Calculated properties

[rVV10] Pd5SnTe2 (I4/mmm, no. 139), 2D slab, 1L: ΔE_f = -0.30 eV atom⁻¹
[DFT-PBEsol] ScCuSnSe2Te (Cmcm, no. 63): ΔE_f = -0.78 eV atom⁻¹
[DFT (r2SCAN)] Rh2O3(II)-type Fe2O3 (Pbcn): ΔE_f = -1.48 eV atom⁻¹; vs measured: Fe2O3 (hematite, R-3c): formation enthalpy -1.704 eV/atom (298 K)
[r²SCAN+rVV10] Ni9Ga3BC2 (P-3m1, no. 164) (remark: doubtful: it includes the strain energy of another functional's geometry): ΔE_f = -0.12 eV atom⁻¹
[DFT (r2SCAN)] Y2CoIn (Cmcm): ΔE_f = -0.24 eV atom⁻¹
[DFT-PBEsol] Ni2SnAs (Pmmn, no. 59): ΔE_f = -0.35 eV atom⁻¹
[MS1] Ni7PdCu4Sn4 (Pmmm, no. 47) (remark: doubtful: it includes the strain energy of another functional's geometry): ΔE_f = -0.13 eV atom⁻¹
[WC] BiGa2AlN4 (Ama2) (remark: doubtful: it includes the strain energy of another functional's geometry): ΔE_f = -0.25 eV atom⁻¹
[r²SCAN+D4] Cd3SSeTe (Cc, no. 9): ΔE_f = -0.70 eV atom⁻¹
[r²SCAN-L] RbK2OCl (P4/mbm, no. 127): ΔE_f = -1.50 eV atom⁻¹
[DFT (r2SCAN)] Ba2EuCu6Al3 (C2/m): ΔE_f = -0.23 eV atom⁻¹
[rMS-RPBEl] MgZrTiO5 (C2/m, no. 12): ΔE_f = -2.99 eV atom⁻¹
[DFT (LDA)] FeRhNi2 (P4/mmm, no. 123) (remark: doubtful: it includes the strain energy of another functional's geometry): ΔE_f = 0.00 eV atom⁻¹
[hybrid DFT (HSE06)] HfZrAsP (P-6m2, no. 187) (remark: doubtful: it includes the strain energy of another functional's geometry): ΔE_f = -1.44 eV atom⁻¹
[r²SCAN-L] TiIr2 (Fd-3m, no. 227) (remark: doubtful: it includes the strain energy of another functional's geometry): ΔE_f = -0.37 eV atom⁻¹
[hybrid DFT (HSE06)] CaAg3In (I4mm) (remark: doubtful: it includes the strain energy of another functional's geometry): ΔE_f = -0.16 eV atom⁻¹
[vdW-DF-cx] Au6In5Bi (R32, no. 155) (remark: doubtful: it includes the strain energy of another functional's geometry): ΔE_f = -0.17 eV atom⁻¹
[DFT-PBEsol] BaPtZn3 (I4mm): ΔE_f = -0.39 eV atom⁻¹
[rMS-RPBEl] CrFe2Pd8 (C2/m, no. 12) (remark: not the ground state; doubtful: it includes the strain energy of another functional's geometry): ΔE_f = -0.13 eV atom⁻¹
[MACE-MPA-0 (machine-learned potential)] K4AuCuAs2 (C2/m, no. 12): ΔE_f = -0.44 eV atom⁻¹
[MACE-MPA-0 (machine-learned potential)] VW2Cr3 (P4/mmm, no. 123): ΔE_f = -0.03 eV atom⁻¹
[hybrid DFT (HSE06)] Zr2CoGa (P2_1/m, no. 11) (remark: doubtful: it includes the strain energy of another functional's geometry): ΔE_f = -0.34 eV atom⁻¹
[DFT (r2SCAN)] La6GeSe5 (C2/m, no. 12): ΔE_f = -2.10 eV atom⁻¹
[DFT (r2SCAN)] La3Y2Au3 (Immm, no. 71): ΔE_f = -0.65 eV atom⁻¹